formula	space group	case	method	magnetic moment [Bohr magnetons per atom]
BaMnNiAs2	#119	uud state	DFT-LDA	0.00
RhCo3Ni2Al6	#139	-	mBEEF	0.21
Gd2CuO4	#139	uniaxial strain ε = -2.4% along [100]	r2SCAN meta-GGA	2.01
FeCoPt	#194	external pressure of 1.5 GPa	DFT-LDA	1.59
CrAs2Se6	#146	keeping the CrP2Se6 lattice	TM	0.24
Fe2CoPd	#187	keeping the Fe2CoNi lattice	DFT (PBEsol)	1.52
FrCrSe2	#166	-	TASK	0.75
FeCo3Pd	#44	-	SCAN+rVV10	1.74
TiVO4	#31	keeping the VWO4 lattice	HISS	0.17
NaCuMnSe2	Cm	+0.8% biaxial strain in the (001) plane	HSE06 hybrid DFT	0.00
CdCoC4N4Se4	#82	-	TASK	0.21
V4ZrS10	P-3m1	-	rev-vdW-DF2	0.18